DFT results

crystal  case  theory  remark  d_O-H [Å]  d_O-Si [Å]  length of the O-Hf bond to the adsorbed species [Å]
hydroxylated α-cristobalite SiO2(101) (single silanols, 4.9 OH/nm²)  surface O atom (bonded to H and Si, and to Hf of the adsorbate; 0.1 Å below the adsorbate-free surface's top heavy atom) beside the adsorbed product of the step O-Hf(NEtMe)3* + H → O-Hf(NEtMe)2* + HNEtMe (earlier: Hf(NEtMe)4 binds at O-H and loses NEtMe as HNEtMe), coverage 0.61 per nm²  r2SCAN+rVV10  the product may have lower forms  0.97  1.67  2.33